Crystal	Space group	Theory	Free-carrier plasma frequency [eV]	v<sub>F</sub>,rms [×10⁵ m/s]	Resistivity–mean free path product (ρλ) [×10⁻¹⁶ Ω m²]	Minimum unscreened plasma frequency [eV]	max. plasma freq. [eV]	Best-axis ρλ [×10⁻¹⁶ Ω m²]
SrRh<sub>3</sub>Sb<sub>2</sub>	No. 12	r2SCAN	2.23	2.75	29.2	1.33	2.97	17.2
Cs3Cu2CdBr9	P-3m1	r2SCAN+U+rVV10	1.61	3.28	68.0	1.45	1.68	62.3